Simulation summary

* Fe₂Ru₂CuGa₇ (C2, no. 5), (101) facet: r2SCAN surface energy γ 1.25 J m⁻²
* Zr4V3CrAs4 (P21/m), (10-2) surface: r2SCAN surface energy γ 1.88 J m⁻²
* B2 VRu (Pm3̄m, no. 221), (110) facet: r2SCAN surface energy γ 2.61 J m⁻²
* NiGa (P2₁3, no. 198), (201) facet, spin-restricted: r2SCAN surface energy γ 1.72 J m⁻²
* Cu₄I₃Br (Pm, no. 6), (102) facet: r2SCAN (remark: perhaps lowered by a distortion) surface energy γ 0.04 J m⁻²
* Ta₂CoB₂ (P4/mbm, no. 127), (100) facet: PBEsol surface energy γ 3.43 J m⁻²
* V8WGe (P2/m), (001) surface: r2SCAN surface energy γ 2.54 J m⁻²
* MnSi (P4/mmm, no. 123), (111) facet: r2SCAN surface energy γ 1.33 J m⁻²
* ScW₂CoB₃ (Cmcm, no. 63), (001) facet: r2SCAN surface energy γ 2.77 J m⁻²
* PrH₃ (Imm2, no. 44), (100) facet: r2SCAN surface energy γ 0.89 J m⁻²
* Co₃Ni₄Ge (R3̄m, no. 166), (213̄1) facet: r2SCAN surface energy γ 2.14 J m⁻²
* Mn2Pd (Fd-3m), (100) surface: r2SCAN surface energy γ 0.69 J m⁻²
* HgF₂ (Fm3̄m, no. 225), (110) facet: r2SCAN surface energy γ 0.40 J m⁻²
* FeCo10B3 (Fm-3m), (110) surface: r2SCAN surface energy γ 2.58 J m⁻²
* Fe4GaS8 (F-43m), (100) surface, no spin: PBEsol surface energy γ 0.24 J m⁻²
* Be₄P₂S (I4̄m2, no. 119), (102) facet: r2SCAN (remark: may be polar) surface energy γ 0.83 J m⁻²
* Sr₂N (R3̄m, no. 166), (0001) facet: r2SCAN+rVV10 surface energy γ 0.46 J m⁻²
* NiPd₂ (Pnma, no. 62), (101) facet: r2SCAN surface energy γ 1.76 J m⁻²
* ZrMnNi (Amm2), (102) surface: r2SCAN surface energy γ 2.05 J m⁻²
* Ba₄Be₃Si₂₀ (Pm3̄n, no. 223), (211) facet: r2SCAN surface energy γ 0.92 J m⁻²
* Fe₇B₃ (P6₃mc, no. 186), (0001) facet: PBEsol surface energy γ 3.00 J m⁻²
* Co₄(CN₂)N₃ (P4̄m2, no. 115), (100) facet: r2SCAN surface energy γ 1.16 J m⁻²
* Co₃B (Cmcm, no. 63), (041) facet: r2SCAN surface energy γ 2.58 J m⁻²
* antiperovskite Mn₃PtN (Pm3̄m, no. 221), (310) facet: r2SCAN surface energy γ 1.64 J m⁻²
* Fe2O(O2)2 (Imm2), (101) surface: r2SCAN+U surface energy γ 0.24 J m⁻²
* RbThTiS₄ (P4/nmm, no. 129), (001) facet: r2SCAN surface energy γ 0.11 J m⁻²
* TcAs₄ (P1̄, no. 2), (11̄1) facet: r2SCAN surface energy γ 0.89 J m⁻²
* NaSbN₂ (I4̄2d, no. 122), (111) facet: r2SCAN (remark: may be polar) surface energy γ 0.78 J m⁻²
* Fe9Si (I41/a), (100) surface: r2SCAN surface energy γ 2.39 J m⁻²
* NaAgSn₂F₁₀·2H₂O (C2/m, no. 12), (211) facet: r2SCAN surface energy γ 0.21 J m⁻²
* Nd₂V₃O₁₀ (I4/mmm, no. 139), (001) facet: r2SCAN surface energy γ 0.04 J m⁻²
* SiPN₃ (Cc, no. 9), (111̄) facet: r2SCAN (remark: may be polar) surface energy γ 2.01 J m⁻²